Task: estimate the DFT (PBE) result for InYTe3 (Cc, #9).
Answer: average Y-site bond length (5 nearest neighbors) 3.116 Å